DFT results

Calculations on Sr2BeAs2 (space group Pmmn) with a fit to the RPA's screening (on r²SCAN's bands) yield an inverse screening length of 1.19 Å⁻¹.
With a fit to the RPA's screening (on r²SCAN's bands), we obtain for SbO(PO4) (space group P4/n) an inverse screening length of 1.45 Å⁻¹.
Calculations on Na6S5Se (space group No. 157) with a fit to the RPA's screening (on r²SCAN's bands) yield an inverse screening length of 1.16 Å⁻¹.
Calculations on HgO7Zn6 (space group No. 173) with a fit to the RPA's screening (on r²SCAN's bands) yield an inverse screening length of 1.34 Å⁻¹.
Calculations on wurtzite GaN (space group No. 186) with a fit to the RPA's screening (on r²SCAN's bands) yield an inverse screening length of 1.42 Å⁻¹.
Calculations on GaNaO2 (space group No. 166) with a fit to the RPA's screening (on r²SCAN's bands) yield an inverse screening length of 1.44 Å⁻¹.
Calculations on RbBaZrNbO6 (space group R-3m) with a fit to the RPA's screening (on r²SCAN's bands) yield an inverse screening length of 1.40 Å⁻¹.
With a fit to the RPA's screening (on r²SCAN's bands), we obtain for beta-GaS (space group P63/mmc) an inverse screening length of 1.22 Å⁻¹.
With a fit to the RPA's screening (on r²SCAN's bands), we obtain for GaGeIrPtTa2 (space group No. 160) an inverse screening length of 1.42 Å⁻¹.
With a fit to the RPA's screening (on r²SCAN's bands), we obtain for As2H6Si3 (space group No. 217) an inverse screening length of 1.11 Å⁻¹.
With a fit to the RPA's screening (on r²SCAN's bands), we obtain for BiLa3O4Se3 (space group No. 38) an inverse screening length of 1.27 Å⁻¹.
Calculations on chalcopyrite-type CuN2P with a fit to the RPA's screening (on r²SCAN's bands) yield an inverse screening length of 1.50 Å⁻¹.